DFT results

ζ′-Au$_{5}$Sn, uniaxial strain ∥ [0001]: +1.5%, transverse dimensions constant | HSE06 hybrid DFT (remark: without LO-TO splitting) | highest zone-center phonon 121 cm⁻¹
TaNbCo$_{6}$Al$_{4}$ (I4/mmm, tetragonal) | r2SCAN meta-GGA (remark: without LO-TO splitting) | highest zone-center phonon 411 cm⁻¹
Mg2LaZn2 (I4/mmm), -3% biaxial strain in the (110) plane, other dimensions held | vdW-DF2 (remark: doubtful: the differences between the cells may be largely numerical noise or rounding; without LO-TO splitting) | highest zone-center phonon 301 cm⁻¹
MgGeSe$_{2}$ (R-3m, rhombohedral) | DFT (PBEsol) (remark: without LO-TO splitting) | highest zone-center phonon 243 cm⁻¹
In$_{3}$Al$_{2}$P$_{3}$As$_{2}$ (R3m, rhombohedral) | PET-MAD-S 1.6 (machine-learned potential) (remark: without LO-TO splitting) | highest zone-center phonon 432 cm⁻¹
L21 FeCo$_{2}$Ge, uniaxial strain ∥ [111]: +0.8% | r2SCAN meta-GGA (remark: without LO-TO splitting) | highest zone-center phonon 254 cm⁻¹
In3Al2PSb4 (R3m), +3% biaxial strain in the (0001) plane | r2SCAN meta-GGA (remark: without LO-TO splitting) | highest zone-center phonon 412 cm⁻¹
vanadium monoselenide (P-6m2, hexagonal) | BEEF-vdW (remark: without LO-TO splitting) | highest zone-center phonon 292 cm⁻¹
MnSF (P3m1, trigonal) | rVV10 (remark: not the ground state; without LO-TO splitting) | highest zone-center phonon 319 cm⁻¹
Cd$_{7}$ZnTe$_{8}$ (P3m1, trigonal) | DFT (PBEsol) (remark: without LO-TO splitting) | highest zone-center phonon 182 cm⁻¹
ZrIrSb (F-43m) | DFT-LDA (remark: without LO-TO splitting) | highest zone-center phonon 207 cm⁻¹
Ta$_{3}$Nb$_{3}$Pt$_{2}$ (Pmm2, orthorhombic) | MACE-MPA-0 (machine-learned potential) (remark: without LO-TO splitting) | highest zone-center phonon 178 cm⁻¹
Sc6NiRu2Ir3 (C2/m) | DFT (PBEsol) (remark: without LO-TO splitting) | highest zone-center phonon 296 cm⁻¹
BaAl$_{2}$Se$_{2}$Te$_{2}$ (Cccm, orthorhombic), uniaxial strain ∥ [100]: +2%, transverse dimensions constant | r2SCAN meta-GGA (remark: without LO-TO splitting) | highest zone-center phonon 394 cm⁻¹
Mg$_{3}$HgO$_{4}$ (P-43m, cubic) | vdW-DF3-opt1 (remark: without LO-TO splitting) | highest zone-center phonon 514 cm⁻¹
YLi4Ag (F-43m) | PET-OMat-S (machine-learned potential) (remark: without LO-TO splitting) | highest zone-center phonon 515 cm⁻¹
Ta$_{4}$Nb$_{2}$C$_{3}$ (P31m, trigonal) | SevenNet-l3i5 (machine-learned potential) (remark: without LO-TO splitting) | highest zone-center phonon 666 cm⁻¹
CaAu$_{2}$Si$_{2}$ (I4/mmm, tetragonal), lattice parameters set to CaAu$_{2}$Ge$_{2}$ values | PET-OMat-S (machine-learned potential) (remark: without LO-TO splitting) | highest zone-center phonon 342 cm⁻¹
Ta$_{2}$TiSi$_{2}$C$_{5}$ (P3m1, trigonal) | HSE06 hybrid DFT (remark: without LO-TO splitting) | highest zone-center phonon 795 cm⁻¹
YRhIn2 (Cmcm), +1.6% biaxial strain in the (100) plane, other dimensions held | DFT (PBEsol) (remark: without LO-TO splitting) | highest zone-center phonon 174 cm⁻¹
ZnAlPSe (R3m, rhombohedral), +1.6% (0001) biaxial strain | DFT (PBEsol) (remark: without LO-TO splitting) | highest zone-center phonon 419 cm⁻¹
SrRhGe$_{3}$ (I4mm, tetragonal), external pressure of 2.5 GPa | SevenNet-0 (machine-learned potential) (remark: without LO-TO splitting) | highest zone-center phonon 218 cm⁻¹
Ca$_{2}$TaNO$_{3}$ (Cmcm, orthorhombic), lattice parameters set to Sr$_{2}$TaNO$_{3}$ values | HSE06 hybrid DFT (remark: without LO-TO splitting) | highest zone-center phonon 1015 cm⁻¹
Sr$_{2}$TeI$_{2}$ (P-3m1, trigonal), +1% (0001) biaxial strain | DFT-LDA (remark: without LO-TO splitting) | highest zone-center phonon 152 cm⁻¹